Simulation summary

- freestanding (111)-oriented ZrO2 thin film 6 cation layers thick, cut from the ferroelectric orthorhombic Pca2_1 phase, P ∥ c, 1 × (OH⁻ at +P, H⁺ at −P), 1 Sr_Zr + 1 V_O per 46 Å² cell, dopants in the +P surface cation layer: r²SCAN on r²SCAN+rVV10 geometries (remark: not checked against measurements; includes a lasting rearrangement of the host) ΔE_sol (host + rock-salt SrO → doped host + monoclinic ZrO2) -1.733 eV per Sr